With PBE0-D3(BJ)//ωB97X-D3(BJ), we obtain for the vapor-phase elimination of atomic H from CH2FCH2 to give CH2FCH (parent molecule: 2-fluoroethyl radical) (remark: not checked against measurements; a ground state's spin is unsure) a bond strength (BDE, 0 K) of 4.54 eV.
Calculations on the gas-phase dissociation BMeBr2 → BBr2 + CH3 with r2SCAN-D4//ωB97X-D3(BJ) (remark: not checked against measurements) yield a bond strength (BDE, 0 K) of 4.11 eV.
Calculations on SiH2=NH → SiHNH + H (gas phase) (parent molecule: silanimine) with r2SCAN-D4//ωB97X-D3(BJ) (remark: not checked against measurements) yield a bond strength (BDE, 0 K) of 3.23 eV.
Calculations on the gas-phase dissociation SiFCl → SiCl + F with B2GP-PLYP-D3(BJ)//ωB97X-D3(BJ) (remark: not checked against measurements) yield a bond strength (BDE, 0 K) of 6.28 eV.
Calculations on the gas-phase dissociation MoCp(NO) → MoCp + NO with r2SCAN-D4//ωB97X-D3(BJ) (remark: not checked against measurements; a ground state's spin is unsure) yield a bond strength (BDE, 0 K) of 3.77 eV.
With B2GP-PLYP-D3(BJ)//ωB97X-D3(BJ), we obtain for the vapor-phase elimination of atomic I from InF2I to give InF2 (remark: not checked against measurements) a bond strength (BDE, 0 K) of 2.62 eV.
Calculations on the gas-phase dissociation MoMeCl4 → MoCl4 + CH3 with ωB97M-V//ωB97X-D3(BJ) (remark: not checked against measurements) yield a bond strength (BDE, 0 K) of 0.92 eV.
With B2GP-PLYP-D3(BJ)//ωB97X-D3(BJ), we obtain for the gas-phase dissociation SnHCl2 → SnHCl + Cl (remark: not checked against measurements) a bond strength (BDE, 0 K) of 2.37 eV.
Calculations on the gas-phase dissociation ZrF4(OMe2) → ZrF4 + Me2O with PBE0-D3(BJ)//ωB97X-D3(BJ) (remark: not checked against measurements) yield a bond strength (BDE, 0 K) of 0.78 eV.
Calculations on the gas-phase dissociation AlMe2Et → AlMe2 + C2H5 with CCSD(T)//ωB97X-D3(BJ) (remark: not checked against measurements) yield a bond strength (BDE, 0 K) of 3.30 eV.
Calculations on the gas-phase dissociation PO(OMe)2 → P(OMe)2 + O with PBE0-D3(BJ)//ωB97X-D3(BJ) (remark: not checked against measurements) yield a bond strength (BDE, 0 K) of 5.33 eV.
Calculations on the gas-phase dissociation MoCp2Cl2 → MoCpCl2 + Cp with PBE0-D3(BJ)//ωB97X-D3(BJ) (remark: not checked against measurements) yield a bond strength (BDE, 0 K) of 2.46 eV.
Calculations on the gas-phase dissociation MoOCl(NEtMe) → MoCl(NEtMe) + O with B2GP-PLYP-D3(BJ)//ωB97X-D3(BJ) (remark: not checked against measurements; a ground state's spin is unsure) yield a bond strength (BDE, 0 K) of 6.77 eV.
Calculations on the gas-phase dissociation SnCl3(NC4H8) → SnCl3 + NC4H8 (ligand: pyrrolidino) with ωB97M-V//ωB97X-D3(BJ) (remark: not checked against measurements) yield a bond strength (BDE, 0 K) of 2.46 eV.
With r2SCAN-D4//ωB97X-D3(BJ), we obtain for the gas-phase dissociation MoCpH(CO)3 → MoCpH(CO)2 + CO (remark: not checked against measurements; a ground state's spin is unsure) a bond strength (BDE, 0 K) of 2.40 eV.
Calculations on the gas-phase dissociation SiCl2(OSiMe3) → SiCl(OSiMe3) + Cl with r2SCAN-D4//ωB97X-D3(BJ) (remark: not checked against measurements) yield a bond strength (BDE, 0 K) of 3.10 eV.
With CCSD(T)//ωB97X-D3(BJ), we obtain for the gas-phase dissociation Ta(NtBu)H3 → Ta(NtBu)H2 + H (remark: not checked against measurements) a bond strength (BDE, 0 K) of 3.43 eV.
Calculations on the gas-phase dissociation SnH3(NMe2) → SnH2(NMe2) + H with PBE0-D3(BJ)//ωB97X-D3(BJ) (remark: not checked against measurements) yield a bond strength (BDE, 0 K) of 2.83 eV.
With CCSD(T)//ωB97X-D3(BJ), we obtain for the vapor-phase elimination of atomic O from TiOCl2 to give TiCl2 (remark: not checked against measurements; some of this molecule's thresholds have a large triples correction) a bond strength (BDE, 0 K) of 6.85 eV.
Calculations on the gas-phase dissociation PMe2Ph → PMePh + CH3 with B2GP-PLYP-D3(BJ)//ωB97X-D3(BJ) (remark: not checked against measurements) yield a bond strength (BDE, 0 K) of 2.94 eV.
With r2SCAN-D4//ωB97X-D3(BJ), we obtain for the gas-phase dissociation WF2(OH) → WF2 + OH (remark: not checked against measurements; a ground state's spin is unsure) a bond strength (BDE, 0 K) of 4.74 eV.
With r2SCAN-D4//ωB97X-D3(BJ), we obtain for the vapor-phase elimination of atomic O from Si(O)HBr to give SiHBr (remark: not checked against measurements) a bond strength (BDE, 0 K) of 6.17 eV.
With ωB97M-V//ωB97X-D3(BJ), we obtain for the dissociation of gaseous GeH2(NH2)2 into GeH2(NH2) and NH2 (remark: not checked against measurements) a bond strength (BDE, 0 K) of 3.57 eV.
Calculations on the vapor-phase elimination of atomic H from GaH(OH) to give Ga(OH) with r2SCAN-D4//ωB97X-D3(BJ) (remark: not checked against measurements) yield a bond strength (BDE, 0 K) of 1.21 eV.